[HSE06 hybrid DFT] RbTlZnSiTe4 in I222: magnetic moment = 0.0 μB/atom
[r2SCAN meta-GGA] Sr4Ge3O10 in I4/mmm: magnetic moment = 0.0 μB/atom
[r²SCAN+rVV10] MgCd7Te16 in R-3: magnetic moment = 0.0 μB/atom
[r²SCAN+rVV10] ZrSnSi2Se6 in P-31c: magnetic moment = 0.0 μB/atom
[r²SCAN+U] Cu2Pd3O8 in Pmn21: magnetic moment = 0.0 μB/atom
[r2SCAN meta-GGA] CrTiN2 in I41/amd: magnetic moment = 0.6 μB/atom
[r2SCAN meta-GGA] Ba3AgBi4O12 in Im-3: magnetic moment = 0.0 μB/atom
[r2SCAN meta-GGA] N-melilite (Y2Si3O3N4): magnetic moment = 0.0 μB/atom
[r2SCAN meta-GGA] CaMnSiS4 in P21: magnetic moment = 0.0 μB/atom
[r²SCAN+rVV10] MgV2S4 in Pnnm: magnetic moment = 0.0 μB/atom
[r2SCAN meta-GGA] NaYSi2O in R-3m: magnetic moment = 0.0 μB/atom
[r²SCAN+U] Cu3Ga2AlO6 in P63/mcm: magnetic moment = 0.0 μB/atom
[HSE06+D3] HfSnSe4 in P-3m1: magnetic moment = 0.0 μB/atom
[r²SCAN+rVV10] CsSrAsSe4 in P212121: magnetic moment = 0.0 μB/atom
[r2SCAN meta-GGA] TlInS2 (thallium indium sulfide) in R-3m: magnetic moment = 0.0 μB/atom
[r2SCAN meta-GGA] V6CoGa in P4/mmm (remark: the magnetic order is undecided): magnetic moment = 0.1 μB/atom
[r²SCAN+U] CaYFeO4 in Cmc21: magnetic moment = 0.0 μB/atom
[r2SCAN meta-GGA] CsSi8H in P21/m: magnetic moment = 0.0 μB/atom
[r2SCAN meta-GGA] Li14Mg4Cd2ZnSi7Te28 in Cm: magnetic moment = 0.0 μB/atom
[r2SCAN meta-GGA] Ti8C3N5 in R-3m: magnetic moment = 0.0 μB/atom
[r²SCAN+rVV10] K2SrHgSb2 in Pmc21: magnetic moment = 0.0 μB/atom
[r²SCAN+D4] WSiP3 in P-3m1: magnetic moment = 0.0 μB/atom
[r²SCAN+U] LuCuO3 in Pnma: magnetic moment = 0.0 μB/atom
[r2SCAN meta-GGA] LaYSbS in R3m: magnetic moment = 0.0 μB/atom
[r²SCAN+rVV10] Mg2CdB2 in R-3m: magnetic moment = 0.0 μB/atom
[DFT (PBEsol)] MgBe3 in Pm-3m: magnetic moment = 0.0 μB/atom
[r2SCAN meta-GGA] FePtSb5As in C2/m: magnetic moment = 0.0 μB/atom
[r2SCAN meta-GGA] Mn16Ge3SbTe8 in Cm: magnetic moment = 0.0 μB/atom
[r2SCAN meta-GGA] In3S4 in R-3m: magnetic moment = 0.0 μB/atom
[r²SCAN+rVV10] Lu2ZnS4 in P3m1: magnetic moment = 0.0 μB/atom
[r2SCAN meta-GGA] ordered Ge0.5Si0.5O2 in P2/c: magnetic moment = 0.0 μB/atom
[r²SCANh] monoclinic digallium triselenide: magnetic moment = 0.0 μB/atom